Calculations on orthorhombic Pd6Cu5S (Immm, orthorhombic) with r2SCAN meta-GGA yield a L* value of 81, a CIELAB red-green coordinate a* of 0.00, a b* value of 4 and a chroma (C*ab) of 4.
With r²SCAN+rVV10, we obtain for monoclinic BaSr2LaSe4 (P2/m, monoclinic) a L* value of 39, a CIELAB red-green coordinate a* of -2, a b* value of -12 and a chroma (C*ab) of 12.
Calculations on hexagonal SrAuAl (P-6m2, hexagonal) with r2SCAN meta-GGA yield a L* value of 83, a CIELAB red-green coordinate a* of 3, a b* value of 1 and a chroma (C*ab) of 3.
Calculations on tetragonal NdCuAl3 (I4mm, tetragonal) with r2SCAN meta-GGA yield a L* value of 80, a CIELAB red-green coordinate a* of 0.00, a b* value of 0.00 and a chroma (C*ab) of 0.00.
With r²SCAN+rVV10, we obtain for cubic Bi5Se8 (F-43m, cubic) a L* value of 67, a CIELAB red-green coordinate a* of 4, a b* value of -8 and a chroma (C*ab) of 9.
Calculations on YPd4Zn8 (I4/mmm) with r2SCAN meta-GGA yield a L* value of 84, a CIELAB red-green coordinate a* of 0.00, a b* value of 10 and a chroma (C*ab) of 10.
With r2SCAN meta-GGA, we obtain for La3Al9Ge2 (Immm) a L* value of 84, a CIELAB red-green coordinate a* of 1, a b* value of 0.00 and a chroma (C*ab) of 1.
With r2SCAN meta-GGA, we obtain for hexagonal Ni5CuGe3 (P63/mcm, hexagonal) a L* value of 72, a CIELAB red-green coordinate a* of 2, a b* value of 6 and a chroma (C*ab) of 6.
With r2SCAN meta-GGA, we obtain for orthorhombic YCu5Ga2 (Immm, orthorhombic) a L* value of 85, a CIELAB red-green coordinate a* of 3, a b* value of 18 and a chroma (C*ab) of 19.
With r2SCAN meta-GGA, we obtain for orthorhombic Nb2FeSi2 (Immm, orthorhombic) a L* value of 76, a CIELAB red-green coordinate a* of 2, a b* value of 1 and a chroma (C*ab) of 2.
With r2SCAN meta-GGA, we obtain for RhAu4 (I4/m) a L* value of 84, a CIELAB red-green coordinate a* of 0.00, a b* value of 3 and a chroma (C*ab) of 3.
With r2SCAN meta-GGA, we obtain for orthorhombic SrIn3 (Cmcm, orthorhombic) a L* value of 85, a CIELAB red-green coordinate a* of 0.00, a b* value of -2 and a chroma (C*ab) of 2.
With r2SCAN meta-GGA, we obtain for Ag a L* value of 99, a CIELAB red-green coordinate a* of 0.00, a b* value of 1 and a chroma (C*ab) of 1.
Calculations on tetragonal ScZrPd2 (P4/mmm, tetragonal) with r2SCAN meta-GGA yield a L* value of 74, a CIELAB red-green coordinate a* of 12, a b* value of 29 and a chroma (C*ab) of 31.
Calculations on orthorhombic ScMgZnAl (Pmmm, orthorhombic) with r2SCAN meta-GGA yield a L* value of 80, a CIELAB red-green coordinate a* of -1, a b* value of 2 and a chroma (C*ab) of 2.
With r2SCAN meta-GGA, we obtain for tetragonal Ca5InSn4 (P4/mmm, tetragonal) a L* value of 80, a CIELAB red-green coordinate a* of 2, a b* value of 17 and a chroma (C*ab) of 17.